First-principles data

- bare monoclinic ZrO2(-111), N atom (bonded to 2 C and Si) of intact adsorbed SiH3(NiPr2), coverage 0.75 per nm²: PBEsol ΔSCF on r2SCAN+rVV10 geometries (remark: not checked against measurements) core-level N 1s binding-energy shift (relative to N bonded to 2 C and Si in gaseous SiH3(NiPr2)) -0.72 eV
- β-Si3N4(0001) with 6.0 NH2 and 6.0 NH per nm², N atom (in C9H24N3Zr; bonded to 2 C and Zr; one of 3 alike) of the adsorbed product of the step N-H* + Zr(NEtMe)4 → N-Zr(NEtMe)3* + HNEtMe, coverage 0.67 per nm²: r2SCAN ΔSCF on r2SCAN+rVV10 geometries (remark: not checked against measurements; the product may have lower forms) core-level N 1s binding-energy shift (relative to N bonded to 2 C and Zr in gaseous Zr(NEtMe)4) -1.45 eV, initial-state part of the N 1s shift (relative to N bonded to 2 C and Zr in gaseous Zr(NEtMe)4) -0.66 eV, final-state (screening) part of the N 1s shift (relative to N bonded to 2 C and Zr in gaseous Zr(NEtMe)4) -0.79 eV
- HfO2(-111) (monoclinic, clean surface), N atom (in C2H6N; bonded to 2 C, and to Hf of the surface) of the adsorbed product of the step Ta(NMe2)5 → Ta(NMe2)4* + NMe2*, coverage 0.76 per nm²: r2SCAN ΔSCF on r2SCAN+rVV10 geometries (remark: not checked against measurements; the product may have lower forms) core-level N 1s binding-energy shift (relative to N bonded to 2 C and Ta in gaseous Ta(NMe2)5, a mean over 5 such atoms) -0.72 eV, initial-state part of the N 1s shift (relative to N bonded to 2 C and Ta in gaseous Ta(NMe2)5, a mean over 5 such atoms) 0.17 eV, final-state (screening) part of the N 1s shift (relative to N bonded to 2 C and Ta in gaseous Ta(NMe2)5, a mean over 5 such atoms) -0.89 eV